First-principles data

compound, symmetry, system, theory, remark, result
ReCo2B4, Immm, -, r²SCAN, the magnetic order is undecided, net spin moment 0.14 μB/atom
langasite-type La₃Ga₅HfO₁₄, -, -, r²SCAN, -, "lattice thermal conductivity along the a axis at 300 K from the Boltzmann transport equation with r2SCAN 1.22 W m-1 K-1; phonon thermal conductivity along b at 300 K from r²SCAN Boltzmann transport calculations 1.22 W m-1 K-1; lattice thermal conductivity along [001] at 300 K obtained by solving the BTE with r2SCAN force constants 1.72 W m-1 K-1; phonon MFP at 50% of cumulative κ_L at 300 K from the Boltzmann transport equation with r2SCAN 7.1 nm; isotopically pure average lattice thermal conductivity at 300 K (r2SCAN, BTE) 1.40 W m-1 K-1; Γ_4ph/Γ_total of heat-carrying phonons at 300 K (r2SCAN, BTE) 17.5 %"
AlMoO4, Cmmm, -, r2SCAN+U, -, volumetric mass density 5.17 g/cc
ilmenite-type lithium niobate, "R3̄, No. 148", -, r2SCANh, -, net spin moment 0.00 μB/atom
K₄BeP₂, "R3̄m, No. 166", -, HSE06+D3, -, theoretical direct gap E_g^dir 2.12 eV; volumetric mass density 1.80 g/cc; energy relative to the most stable decomposition products -34 meV per atom
FeCo₅Ga₄, "P4/mmm, No. 123", -, r²SCAN, -, median-to-maximum ratio of the plasma frequencies along the three principal axes 1; solar absorption efficiency of a flat surface 46 %; daylight transmittance at a film thickness of 10 nm 22 %; plasmonic quality factor −ε_1/ε_2 at 633 nm 0.00; optical reflectivity at a wavelength of 633 nm 51 %; polarised reflectance contrast ΔR at 633 nm 2 points
ScNbRu₂, "Fm3̄m, No. 225", -, r²SCAN, -, B_0 208 GPa
YMg₂In₃, "Immm, No. 71", -, r²SCAN, -, volumetric mass density 5.26 g/cc; energy relative to the most stable decomposition products 123 meV per atom; cohesive energy E_c 2.72 eV per atom; N(E_F) 0.41 per eV per atom
Pd₂Se₃ (1 0 0) surface, "Pbcn, No. 60", -, r2SCAN+rVV10, -, surface formation energy 0.66 J m-2
Ca₃Au, "Pnma, No. 62", -, "Meep, on r2SCAN", -, extinction ratio of the wire grid at 248 nm 13.2 dB; wire grid polarizer transmission (248 nm) 47 %
NaSn₄Se₈, "R3̄m, No. 166", -, r2SCAN+rVV10, -, shear modulus of elasticity 16 GPa; elastic modulus 40 GPa
Ag2SiS3, P21/c, (001) surface, r²SCAN, -, valence band maximum below the vacuum level 5.72 eV
Ca₄Ir₆O₁₉, "I23, No. 197", -, r²SCAN, -, B_0 92 GPa
ZrGeO₃, "R3̄, No. 148", -, r2SCAN+U+rVV10, -, heat of formation -2.61 eV per atom
SrTi4O9, Pmmn, -, r²SCAN, -, shear modulus of elasticity 38 GPa; elastic modulus 102 GPa
petzite Ag₃AuTe₂ (1 1 1) surface, -, -, r2SCAN+rVV10, -, surface formation energy 0.55 J m-2